First-principles data

Within r2SCAN meta-GGA, Hf1 O6 Sr2 Ti1 (P4/mmm, No. 123) is found to have a density of 6.399 g/cm³, a mean distance to the nearest neighbour of 2.145 Å, a lattice constant a of 5.660 Å, a lattice constant c of 4.031 Å and a mean distance from the Hf site to its 6 nearest neighbours of 2.040 Å.
Within PBE+D3(BJ), Hf1 I8 Zr1 (P2, No. 3) is found to have a density of 5.366 g/cm³, a mean distance to the nearest neighbour of 2.772 Å, a lattice constant a of 7.007 Å, a lattice constant b of 8.349 Å, a lattice constant c of 7.164 Å and a β of the conventional cell of 108.4 °.
Within DFT (PBEsol), As1 B2 N1 (R3m, No. 160) is found to have a density of 4.735 g/cm³, a mean distance to the nearest neighbour of 1.714 Å, a lattice constant a of 3.003 Å, a lattice constant c of 14.89 Å and a mean distance from the As site to its 4 nearest neighbours of 1.968 Å.
ScSn2NbO6 (P4/mmm) was studied in DFT (PBEsol), where its density equals 5.975 g/cm³, its mean distance to the nearest neighbour equals 2.126 Å, its lattice constant a equals 4.022 Å, its lattice constant c equals 8.098 Å and its mean distance from the Sn site to its 12 nearest neighbours equals 2.861 Å.
Within DFT (PBEsol), C1 N3 Ta2 Ti2 (Cm, No. 8) is found to have a density of 9.015 g/cm³, a mean distance to the nearest neighbour of 2.045 Å, a lattice constant a of 10.56 Å, a lattice constant b of 3.560 Å, a lattice constant c of 6.185 Å and a β of the conventional cell of 125.8 °.
Si4 Ta1 Ti1 (F222, No. 22) was studied in DFT (PBE), where its density equals 6.544 g/cm³, its mean distance to the nearest neighbour equals 2.547 Å, its lattice constant a equals 4.817 Å, its lattice constant b equals 8.339 Å, its lattice constant c equals 8.620 Å and its mean distance from the Ta site to its 10 nearest neighbours equals 2.706 Å.
Ba2 O6 Ru1 Zr1 (P4/mmm, No. 123) was studied in r2SCAN meta-GGA, where its density equals 6.706 g/cm³, its mean distance to the nearest neighbour equals 2.199 Å, its lattice constant a equals 4.119 Å, its lattice constant c equals 8.216 Å and its mean distance from the Ba site to its 12 nearest neighbours equals 2.910 Å.
wüstite (iron monoxide) (+2% biaxial strain parallel to (001)) was studied in DFT-LDA, where its density equals 6.441 g/cm³, its mean distance to the nearest neighbour equals 2.041 Å, its shortest distance from O to its first shell of neighbours equals 2.041 Å, its longest distance from O to its first shell of neighbours equals 2.130 Å and its strain normal to the (001) plane equals -2.240 %. When unstrained FeO (rock-salt, Fm-3m) is measured, the density is 5.87 g/cm³ (298 K, wuestite Fe_xO, nominally FeO, X-ray density).
Within DFT (PBE), δ′-niobium(III) nitride is found to have a density of 8.136 g/cm³, a mean distance to the nearest neighbour of 2.239 Å, a lattice constant a of 2.933 Å, a lattice constant c of 5.857 Å and a shortest distance from Nb to another atom of 2.239 Å. In experiments on NbN (P63/mmc), a = 2.968, c = 5.548 Å (hexagonal). In experiments on NbN (δ, cubic, B1 (rock-salt), Fm-3m), the density is 8.47 g/cm³ (calculated from X-ray lattice constants).
Within DFT-LDA, Na2Li2SeTe (P4mm) is found to have a density of 3.509 g/cm³, a mean distance to the nearest neighbour of 2.725 Å, a lattice constant a of 4.262 Å, a lattice constant c of 6.940 Å and a mean distance from the Li site to its 12 nearest neighbours of 2.960 Å.
As1 N1 O2 Sr1 (P4/mmm, No. 123) was studied in DFT (PBEsol), where its density equals 6.059 g/cm³, its mean distance to the nearest neighbour equals 2.069 Å, its lattice constant a equals 3.919 Å, its lattice constant c equals 3.722 Å and its mean distance from the As site to its 6 nearest neighbours equals 1.927 Å.
Within DFT (PBEsol), CdSnO3 (cadmium metastannate) (C2/m, No. 12) is found to have a density of 6.802 g/cm³, a mean distance to the nearest neighbour of 2.052 Å, a lattice constant a of 11.89 Å, a lattice constant b of 3.244 Å, a lattice constant c of 7.376 Å and a β of the conventional cell of 106.7 °. Experimentally, CdSnO3 (perovskite type, Pnma) has a density of 7.615 g/cm³ (X-ray cell volume).
Within DFT (PBEsol), Al2 C1 O1 Zr4 (P312, No. 149) is found to have a density of 5.676 g/cm³, a mean distance to the nearest neighbour of 2.436 Å, a lattice constant a of 5.612 Å and a lattice constant c of 14.38 Å.
Within PBE+D3(BJ), TaReS3Te (P3m1) is found to have a density of 8.293 g/cm³, a mean distance to the nearest neighbour of 2.481 Å, a lattice constant a of 3.350 Å, a lattice constant c of 12.17 Å and a mean distance from the Ta site to its 6 nearest neighbours of 2.612 Å.
Sr2ZrSnO6 (P4/mmm) was studied in DFT-LDA, where its density equals 5.950 g/cm³, its mean distance to the nearest neighbour equals 2.193 Å, its lattice constant a equals 5.734 Å, its lattice constant c equals 4.084 Å and its mean distance from the Sr site to its 12 nearest neighbours equals 2.874 Å.
Within DFT (PBE), Al2 In1 O6 Sc1 (R3, No. 146) is found to have a density of 4.991 g/cm³, a mean distance to the nearest neighbour of 1.940 Å, a lattice constant a of 5.155 Å, a lattice constant c of 13.43 Å and a mean distance from the Al site to its 6 nearest neighbours of 1.952 Å.